First-principles data

compound & symmetry & theory & compression modulus [GPa] \\
\hline
C5 Hf1 Zr5 & Cm & r2SCAN & 194 \\
In4GeS4 & Pa-3 & r2SCAN & 33 \\
D011 nickel trialuminide & - & r2SCAN & 126 \\
Mg3Pd4Bi & Im-3m & r2SCAN & 104 \\
TmMnGe & Pnma & r2SCAN & 87 \\
Pd1 Tl2 & I4/mcm & r2SCAN & 66 \\
CrI3 & P63/mcm & r2SCAN+U+rVV10 & 13 \\
alpha-MgPd3 & I4/mmm & r2SCAN & 144 \\
As2 Cu1 Mg4 O10 & P-1 & r2SCAN+U & 66 \\
Ag2 Cd1 S1 Si1 Te3 & Cm & r2SCAN & 46 \\
Nb5 Rh1 Ta6 & Immm & PBEsol & 206 \\
As1 Tl12 & Im-3 & r2SCAN & 30 \\
FeIn3 & P42/mnm & r2SCAN & 65 \\
BiO$_{2}$ (bismuth tetroxide) & C2/c & r2SCAN+U+rVV10 & 93 \\
Ag1 Ge3 Te4 & Pm & r2SCAN & 37 \\
Al3 Cr1 O6 & R3 & r2SCAN+U & 250 \\
Li2ZnSnSe4 & Pc & r2SCAN & 35 \\
Nb5 Se4 & I4/m & r2SCAN & 122 \\
Laves phase CsBi2 & Fd-3m & r2SCAN+rVV10 & 32 \\
Co3 Fe1 Ge1 & Cmcm & r2SCAN+rVV10 & 199 \\
HfTe$_{5}$ (hafnium pentatelluride) & Cmcm & r2SCAN+D4 & 23 \\
C3 Nb2 Ti1 & P-3m1 & r2SCAN & 295 \\
Cu1 In1 S4 Sn1 & Imma & r2SCAN & 78 \\
Ga2 Mg1 Sc1 & P4/mmm & r2SCAN & 69 \\
Cd1 Gd1 Sn1 & P6$_{3}$/mmc & r2SCAN & 61 \\
Mg1 Nd2 Ni1 O6 & R-3 & r2SCAN+U & 174 \\
Bi1 La1 O3 & R3c & r2SCAN+rVV10 & 63 \\
Li1 Rh1 S2 & P-3m1 & r2SCAN & 76 \\
Hf2ZrPb & Cmcm & r2SCAN & 106 \\
Co7 Ni3 & Amm2 & r2SCAN & 217 \\
Ba2 S3 & I4$_{1}$md & r2SCAN+U+rVV10 & 40 \\
B3 Hf2 & Cmcm & r2SCAN & 231 \\